Simulation summary

1. SiS2 (space group P2_1/c, #14), vanadium on the Si site, 1 of 12 replaced: HSE06+D3(BJ) calculated max. energy gap near E_F 2.397 eV, calculated energy of the lowest unoccupied state relative to the highest occupied state 2.397 eV, total magnetic moment per cell 1 Bohr magnetons, maximum local spin moment 1.094 Bohr magnetons
2. Ba2CuGa3Ge4 (space group C222, #21), Si_Ga (4-fold site), 1 of 9 replaced: SG4 (remark: doubtful: it includes the strain energy of another functional's geometry) substitution energy 0.53 eV
3. (11-20) RhAl3S6 surface (space group R-3, #148), film 6.0 angstroms in thickness: HISS (remark: doubtful: it includes the strain energy of another functional's geometry) surface energy σ 0.63 J/m²
4. Sr4CaAl9 (space group R-3m): DFT (PBEsol) density of electronic states g(E) within roughly 0.4 eV on either side of the Fermi level 0.453 states/eV per atom, isotropic shear modulus μ (Hill approximation) 33.35 GPa, isotropic Young's modulus in the Voigt–Reuss–Hill (VRH) scheme 80.87 GPa, elastic constant C11 99.67 GPa, elastic constant C12 21.18 GPa, elastic constant C13 20.73 GPa
5. Al3BNP3 (space group Cm, #8): PET-OMAD-S+D3(BJ) (machine-learned potential) isotropic shear modulus μ (Hill approximation) 55.25 GPa, isotropic Young's modulus in the Voigt–Reuss–Hill (VRH) scheme 141.7 GPa, polycrystalline Poisson's ratio ν (Hill average) 0.282, longitudinal acoustic velocity (polycrystalline average) 8.159 km s⁻¹, polycrystalline transverse sound velocity 4.492 km s⁻¹, Debye temperature from elastic constants 603.6 K
6. (010) CaNb2O6 surface (space group C2/m, #12), film 5.7 angstroms in thickness: MACE-MPA-0 (machine-learned potential) surface energy σ 0.85 J/m²
7. Fe5Co2Pd2Ni (space group P4/mmm, #123), Cr_Fe (next to 4 Co, 4 Fe and 4 Pd), 10% Cr doping: DFT (PBEsol) (remark: doubtful) density of electronic states g(E) within roughly 0.4 eV on either side of the Fermi level 0.917 states/eV per atom, spin polarisation of the electronic states near the Fermi level -48.55 %, total magnetic moment per cell 29.56 Bohr magnetons, maximum local spin moment 2.797 Bohr magnetons
8. Cs4HgP2 (space group R-3m, #166), P_Hg (q = 0), supercell of 28 atoms: DFT (LDA) total magnetic moment per cell 0.994 Bohr magnetons, maximum local spin moment 0.326 Bohr magnetons
9. CdMgZn3O5 (space group P1, #1): DFT (PBEsol) cell volume per atom 12.6 Å³ per atom
10. KBaHgSb (space group F-43m, #216), Ba_K (q = 0), supercell of 32 atoms: DFT (r2SCAN) average outward breathing displacement of the defect's nearest neighbours -0.012 Å, maximum host-atom displacement Δr_max 0.060 Å
11. (001) HfNbAg surface (space group P4/nmm, #129), film 9.6 angstroms in thickness: HSEsol+SOC density of electronic states g(E) within roughly 0.2 eV on either side of the Fermi level 1.129 states/eV per atom
12. Ba3CaPd (space group R-3m, #166): DFT (r2SCAN) density of electronic states g(E) within roughly 0.4 eV on either side of the Fermi level 0.854 states/eV per atom
13. FeVP2O8F2 (space group P-1, #2), Va_F (q = 0), supercell of 28 atoms: DD-r2SCANH (remark: doubtful) calculated max. energy gap near E_F 2.248 eV
14. CsCl-type TiCo, Pb_Co, 1 of 16 replaced: DFT (r2SCAN) density of electronic states g(E) within roughly 0.4 eV on either side of the Fermi level 0.710 states/eV per atom, spin polarisation of the electronic states near the Fermi level 59.48 %, total magnetic moment per cell 15.04 Bohr magnetons, maximum local spin moment 1.518 Bohr magnetons
15. Sc2PdAu (space group P4/mmm, #123): MS-PBEl Fermi velocity averaged over the Fermi surface 6.146 10⁵ m/s
16. HfZr2SnS8 (space group P3m1, #156), Cl_S (site 1 of 8), 1 of 24 replaced: r2SCAN+D3(BJ) (remark: doubtful) substitution energy 0.00 eV
17. IrZn15 (space group P-6m2, #187), Ag_Zn (site 1 of 5), 1 of 45 replaced: r2SCAN+SOC density of electronic states g(E) within roughly 0.4 eV on either side of the Fermi level 0.229 states/eV per atom
18. Zr2TiSiO8 (space group Cmm2), neutral Zr vacancy (site 2 of 2), 48-atom cell, from the pure elements: WC (remark: doubtful: it includes the strain energy of another functional's geometry) defect formation enthalpy ΔH_f 14.91 eV
19. CsAgCl3 (space group I4/mmm, #139), K_Cs, 1 of 6 replaced: hybrid DFT (HSE06) substitution energy 0.40 eV
20. tetragonal Pb3O4, Hf_Pb (6-fold site), 1 of 12 replaced: hybrid DFT (HSE06) unit cell dimension a 8.940 Å, unit cell dimension c 6.560 Å, mean dopant–neighbour distance over the 6 closest atoms 2.104 Å, atomic volume change ΔΩ/Ω_0 -0.869 %
21. (001) Cu4MnTe4 surface (space group I-42m, #121), film 5.9 angstroms in thickness: BEEF-vdW net magnetic moment μ 0.37 μ_B/atom
22. La2Pt5Zn5 (space group Pmmm), neutral Pt vacancy (next to 4 Pt and 4 Zn), 24-atom cell: DFT (r2SCAN) average outward breathing displacement of the defect's nearest neighbours -0.033 Å, maximum host-atom displacement Δr_max 0.065 Å
23. Fe2Co3Ni2 (space group R3m), Rh substituting for Co (next to 9 Co and 3 Fe), 8.33% Rh: DFT (r2SCAN) density of electronic states g(E) within roughly 0.4 eV on either side of the Fermi level 0.884 states/eV per atom, spin polarisation of the electronic states near the Fermi level -69.00 %, total magnetic moment per cell 49.37 Bohr magnetons, maximum local spin moment 2.917 Bohr magnetons
24. AgRh5Se8 (space group I-4m2, #119), Va_Rh (q = 0) (6-fold site), supercell of 28 atoms: BEEF-vdW density of electronic states g(E) within roughly 0.4 eV on either side of the Fermi level 0.562 states/eV per atom
25. Pb2CdS2Se (space group I4/mmm, #139), Al_Pb, 1 of 10 replaced: BEEF-vdW (remark: doubtful: it includes the strain energy of another functional's geometry) substitution energy -0.07 eV
26. La5Ag2In (space group I4/mcm, #140): DFT (r2SCAN) unit cell dimension a 8.580 Å, unit cell dimension c 13.63 Å
27. MgW2O6 (space group Pmn2_1, #31), S_O (site 1 of 4), 1 of 24 replaced: DFT (PBEsol) density of electronic states g(E) within roughly 0.4 eV on either side of the Fermi level 0.326 states/eV per atom
28. CrAuF6 (space group R-3, #148), Mn_Cr, 1 of 4 replaced: hybrid DFT (HSE06) calculated energy of the lowest unoccupied state relative to the highest occupied state 0.000 eV, total magnetic moment per cell 5 Bohr magnetons, maximum local spin moment 3.109 Bohr magnetons
29. NbCu2Ga (space group P4/mmm, #123): DFT (r2SCAN) density of electronic states g(E) within roughly 0.4 eV on either side of the Fermi level 0.492 states/eV per atom
30. Nb4Mn5Al (space group P4/mmm, #123): MACE-MPA-0 (machine-learned potential) cell volume per atom 14.3 Å³ per atom
31. Pb5Se4Te (space group I4/mmm, #139), Va_Pb (q = 0) (next to 2 Se and 4 Te), supercell of 30 atoms: hybrid DFT (HSE06) calculated max. energy gap near E_F 0.802 eV, calculated energy of the lowest unoccupied state relative to the highest occupied state 0.000 eV
32. (010) PtPd5GeSi2 surface (space group Amm2, #38), film 22.3 angstroms in thickness: hybrid DFT (HSE06) (remark: doubtful: it includes the strain energy of another functional's geometry) surface energy σ 1.45 J/m²